Calculated properties

r2SCAN meta-GGA predicts that Ti2RhSi2 (C2/m) has an absorption of a small sphere in water (400 to 700 nm) of 15 μm²/μm³ and an absorption of a small sphere in water (700 to 1350 nm) of 4.7 μm²/μm³.
r2SCAN meta-GGA predicts that CaGdAl3O7 (P21) has an effective density of valence states at 300 K of 5.4e+20 per cm³, a distance to the next valence band of its spin of 0.00 eV and a distance to the valence top of the other spin of 0.06 eV.